When tetragonal Pd2MgNa2 (space group I4/mmm) is calculated with r2SCAN meta-GGA, the bulk modulus B is 27 GPa.